Computed values

monoclinic C1 Cr1 N3 Ti3 [#8], -2% strain applied along the [001] axis by r2SCAN → magnetic moment 0.2 μB per atom
orthorhombic Fe2 Mn1 Ni6 Pd3 [#25] by r2SCAN → magnetic moment 1.3 μB per atom
rhombohedral Au1 Co1 Mn2 Sb2 [#160] by PBEsol → magnetic moment 1.3 μB per atom
CuNiBr4, sheet by vdW-DF-cx → magnetic moment 0.5 μB per atom
monoclinic Mn3 Pt1 Te4 [#12], alternating spin-up and spin-down (010) planes by PBEsol → magnetic moment 0.0 μB per atom
monoclinic Cr1 Li2 O4 Pd1 [#12] by r2SCAN → magnetic moment 0.0 μB per atom
orthorhombic B2 Co1 Fe2 Ni1 [#42], +2.25% isotropic strain within the (001) plane by LDA (remark: doubtful) → magnetic moment 0.7 μB per atom
rhombohedral Mg1 Sn1 V3 [#166] by PBE → magnetic moment 0.0 μB per atom